First-principles data

Formula	Symmetry	System	Theory	Result
Ag2CoAl3	P4/mmm	on the lattice of Ir2CoAl3	r2SCAN	average nearest-neighbor distance ⟨dNN⟩ 2.521 Å; mean Ag-site bond distance (CN = 14) 2.765 Å
MoNi2	Immm	on the lattice of MoPt2	r2SCAN	average nearest-neighbor distance ⟨dNN⟩ 2.746 Å; mean Ni-site bond distance (CN = 12) 2.776 Å
Pb3CdSTe3	Amm2	on the lattice of Pb3ZnSTe3	r2SCAN	average nearest-neighbor distance ⟨dNN⟩ 2.822 Å; mean Cd-site bond distance (CN = 4) 2.848 Å
CrB-type niobium monoboride	-	+4.5% biaxial strain in the (010) plane, other dimensions held	r2SCAN	average nearest-neighbor distance ⟨dNN⟩ 2.220 Å; shortest Nb–neighbor distance in the first coordination shell 2.482 Å; maximum first-shell Nb–neighbour separation r_max 2.586 Å
K2ScRuO6	Fm-3m	on the lattice of K2LaRuO6	r2SCAN	average nearest-neighbor distance ⟨dNN⟩ 2.196 Å; mean Sc-site bond distance (CN = 6) 2.294 Å
BiTlSe3	R3m	on the lattice of BiInSe3	r²SCAN+D3(BJ)	average nearest-neighbor distance ⟨dNN⟩ 2.819 Å; mean Tl-site bond distance (CN = 6) 2.858 Å
TaVPt6	Cmmm	+2.4% biaxial strain in the (001) plane, other dimensions held	r2SCAN	average nearest-neighbor distance ⟨dNN⟩ 2.754 Å; shortest Pt–neighbor distance in the first coordination shell 2.746 Å; maximum first-shell Pt–neighbour separation r_max 2.845 Å
Lu3Al	Pm-3m	on the lattice of La3Al	PBEsol	average nearest-neighbor distance ⟨dNN⟩ 3.455 Å; mean Lu-site bond distance (CN = 12) 3.455 Å